DFT results

compound & space group & method & V/N [Å³/atom] \\
\hline
MoGe & P213 & DFT-PBEsol & 15 \\
Pb$_{2}$Cs$_{2}$Cl$_{3}$I$_{3}$ & P-4m2 & r2SCAN+rVV10 & 43 \\